| Formula | System | Functional | Remark | Lowest-energy charge state with the Fermi level at the Al0.25Ga0.75N valence band edge [e] | q (E_F at Al0.25Ga0.75N CBM) [e] |
|---|---|---|---|---|---|
| Ga dangling bond (backed by three N) with added Cl near the interface of Al2O3 on Al0.25Ga0.75N(0001) | 0.8 Å into the Al0.25Ga0.75N from interface 1, the Ga face, (0001), of Al0.25Ga0.75N against Al2O3 | HISS | one site in one model; shallow levels aren't counted; a lower structure may be missing; the passivant also bonds to other atoms | 2 | 0.00 |